Computed values

r²SCAN+U predicts that Zn2Cr3O8 [P63mc] has a rms displacement along one axis at 0 K (Zn) of 0.041 Å, a rms displacement along one axis at 0 K (Cr) of 0.037 Å and a rms displacement along one axis at 0 K (O) of 0.052 Å.
DFT-r2SCAN predicts that SrCrO4 [P21/c] has a vibrational free energy (50 K) of 71 meV/atom, a vibrational free energy (100 K) of 69 meV/atom, a vibrational free energy (200 K) of 57 meV/atom, a vibrational free energy (298 K) of 37 meV/atom, a vibrational free energy (600 K) of -58 meV/atom and a vibrational free energy (1000 K) of -239 meV/atom.
r²SCAN + SOC predicts that Y2CF2 [P-3m1] (remark: The undoped crystal's own electrons and holes change the coefficient by 10 μV/K or more up to 10¹⁸ per cm³ at 900 K, and the second set's often at heavier doping and lower temperature too. Those values hang on the gap, and on giving electrons and holes the same relaxation time. r2SCAN usually makes a gap too narrow. HSE06 gives these bands a gap of 1.94 eV) has a undoped Seebeck coefficient with scattering by density of states (900 K) of -808 μV/K.
DFT-r2SCAN gives UFe4Al8 [I4/mmm] a mean linear thermal expansion (1000 K) of 12.3 ppm/K and a mean linear thermal expansion (1300 K) of 12.4 ppm/K.
r²SCAN+rVV10 predicts that Ca2SnSe3 [P-3m1] has a rms displacement along one axis at 298 K (Ca) of 0.097 Å, a rms displacement along one axis at 298 K (Sn) of 0.129 Å and a rms displacement along one axis at 298 K (Se) of 0.096 Å.
DFT-r2SCAN predicts that Y3CuSnS7 [P63] has an isochoric specific heat at 298 K of 0.406 J/(g K).
r²SCAN+rVV10 gives YMgScSe4 [Imma] a volume of 26.2 Å³/atom.
r²SCAN + SOC gives electrons in La3(TeO6)(BO3) [P63] a Seebeck coefficient at 600 K (doping 1e+18 per cm³) of -634 μV/K, a Seebeck coefficient at 600 K (doping 1e+19 per cm³) of -436 μV/K, a Seebeck coefficient at 600 K (doping 1e+20 per cm³) of -245 μV/K and a Seebeck coefficient at 600 K (doping 1e+21 per cm³) of -89 μV/K.